First-principles data

Task: estimate the PET-OMat-S (machine-learned potential) result for RuIr2NiSi8 (Cm) (remark: without LO-TO splitting).
Answer: top zone-centre optical mode 375 cm^-1